DFT results

[r2SCAN on r2SCAN+rVV10 geometries] Pt(111) (clean surface), surface Pt atom (bonded to 9 Pt, and to Cl of the adsorbate; level with the adsorbate-free surface's top heavy atom; one of 6 alike) beside reacted Cl2 (split into 2 × Cl (on Pt)), coverage 0.94 per nm² (remark: other products may be lower): ground-state q_Bader(Pt) = 0.06 e, Bader charge of Pt with the core hole (hole charge included) = 0.10 e